How well do first-principles methods describe stannite Cu2ZnSnSe4?

Lattice constant a: calculated: SCAN 5.678 Å; optB88-vdW 5.758 Å; HSE 5.714 Å; GGA-PBE 5.766 Å; LDA 5.597 Å; PBE0 5.703 Å; PBE+D3 5.68 Å; optB86b-vdW 5.719 Å; r²SCAN 5.69 Å; BEEF-vdW 5.812 Å; vdW-DF-cx 5.687 Å; r2SCAN+D3 5.656 Å; GGA-PBEsol 5.666 Å; r2SCAN+rVV10 5.662 Å | expt.: 5.681 Å (stannite, 300 K); 5.688 Å (stannite, 300 K); 5.684 Å (stannite, XRD)
Density: calculated: GGA-PBEsol 5.73 g/cm³; GGA-PBE 5.437 g/cm³; r²SCAN 5.631 g/cm³; r2SCAN+rVV10 5.72 g/cm³; HSE 5.55 g/cm³ | expt.: 5.675 g/cm³ (stannite, 300 K, X-ray); 5.67 g/cm³ (stannite, 298 K)